A film, in (110) orientation, of MnZnS2 (approximately 7 Å thick, {100} in cubic notation) was studied in PBE+rVV10L, where its density of states within about 0.2 eV of the Fermi energy equals 0.298 states/eV per atom, its spin polarization near the Fermi level equals 9.87 % and its largest local magnetic moment (spin contribution) equals 4.083 μ_B.
Within MACE-MPA-0 (machine-learned potential), Co2IrAl3 in P-3m1, trigonal is found to have a volume of 12.4 Å^3/atom.
Within r²SCAN, a neutral germanium antisite on the gold site in ScAuGe in P63mc, hexagonal (calculated in a cell of 36 atoms) is found to have a density of states within about 0.4 eV of the Fermi energy of 0.310 states/eV per atom.
Within PBEsol, a (11-20) slab of ordered In0.2Ga0.8As0.8Sb0.2 in R3m, rhombohedral (6.2 Å slab) is found to have an average nearest-neighbor distance ⟨dNN⟩ of 2.485 angstrom, a film thickness t from the outermost nuclear positions of 4.926 angstrom and a shortest interatomic contact of 2.425 angstrom.